* InB [P2/m]: r2SCAN meta-GGA formation energy 0.05 eV per atom
* Ni2CoMoO6 [Pna21, orthorhombic]: r²SCAN+U formation energy -1.52 eV per atom
* CuMgV2O6 [C2]: r²SCAN+U formation energy -2.26 eV per atom
* SrAgNbO4 [P1]: r2SCAN meta-GGA formation energy -2.53 eV per atom
* dichromium pentoxide (Cr$_{2}$O$_{5}$) [C2/m]: r²SCAN+U formation energy -1.74 eV per atom
* BaZnSbTe$_{4}$ [Cmce]: r2SCAN meta-GGA formation energy -0.76 eV per atom
* nickel monoselenide (NiSe) [Cmc2$_{1}$]: r²SCAN+rVV10 formation energy -0.34 eV per atom; vs experimental value: NiSe (phase not stated): formation enthalpy = -14.1 kcal/mol (298 K)
* ScCo$_{6}$In$_{4}$Ga$_{2}$ [P6/mmm]: DFT (PBEsol) formation energy -0.17 eV per atom
* Zn$_{3}$In$_{2}$N$_{4}$ [P6$_{3}$/mmc]: r2SCAN meta-GGA formation energy 0.00 eV per atom
* ZnSeF$_{6}$ [P6$_{3}$mc]: r²SCAN+rVV10 formation energy -2.04 eV per atom
* Cd$_{3}$In$_{2}$S$_{6}$ [R3]: r²SCAN+rVV10 formation energy -0.75 eV per atom
* Y$_{3}$AlSb$_{4}$ [R3m]: r²SCAN+rVV10 formation energy -0.96 eV per atom
* CoVWN$_{4}$ [P3m1]: r2SCAN meta-GGA formation energy -0.53 eV per atom
* Ti$_{2}$RuSi [P31m], no spin: r2SCAN meta-GGA formation energy -0.76 eV per atom
* Sc$_{3}$O$_{5}$ [P1]: r2SCAN meta-GGA formation energy -3.52 eV per atom
* Y2ZrGeSe6 [C2/m, monoclinic]: r²SCAN+rVV10 formation energy -1.54 eV per atom
* LiMgSc$_{5}$V$_{2}$N$_{8}$ [P31m], no spin: r2SCAN meta-GGA formation energy -1.64 eV per atom
* Mg$_{3}$RuO$_{5}$ [P2$_{1}$/m]: r2SCAN meta-GGA formation energy -2.34 eV per atom
* V$_{2}$AgAl [I4/mmm]: r2SCAN meta-GGA formation energy 0.10 eV per atom
* Cu$_{2}$HfO$_{3}$ [P2$_{1}$/c]: r2SCAN meta-GGA formation energy -2.10 eV per atom
* Na$_{2}$CaO$_{2}$ [I-42d]: r2SCAN meta-GGA formation energy -1.96 eV per atom
* Ba$_{2}$RuNbO$_{6}$ [Pm-3m]: r2SCAN meta-GGA formation energy -2.68 eV per atom
* ZnGa$_{2}$SiO$_{6}$ [P4/nmm]: r2SCAN meta-GGA formation energy -2.09 eV per atom
* Y$_{3}$Ni$_{6}$N [Pm-3m]: r2SCAN meta-GGA formation energy -0.31 eV per atom